Calculated properties

## Ni2FeMn [P4/mmm], -2% biaxial strain in the (001) plane
DFT (r2SCAN) results
density of states within about 0.4 eV of the Fermi energy: 0.623 states/eV per atom
largest single-site spin moment (m_max): 3.333 μB